First-principles data

Crystal; Space group; Method; Result
potassium silver barium chloride K2Ag2BaCl6; C2/m; r²SCAN+rVV10; calculated minimum direct band gap 3.53 eV
C2H10Cl2N2O; P21/c; r²SCAN+rVV10; "hole effective mass along the c axis 2.6 m_0; mh* (∥ b) 7.1 m_0"